First-principles data

hybrid DFT (HSE06) run on Sc3CoSn2 (Pnma) finished: calculated bandgap = 0.0 eV
hybrid DFT (HSE06) run on C15H12Br2O3 (No. 2) finished: calculated bandgap = 3.7 eV
hybrid DFT (HSE06) run on Cd2Mn(PO4)2 (No. 2) finished: calculated bandgap = 3.3 eV
hybrid DFT (HSE06) run on SrPa4O10 (I4/mmm) finished: calculated bandgap = 0.0 eV